Simulation summary

According to MS2, Sc2YAlSi4O14 (C2) (remark: doubtful: the cell and its end members may not have kept one structure) has a ΔH_mix relative to ScYSi2O7 (C2) and ScAlSi2O7 (C2) of 27.52 meV/atom.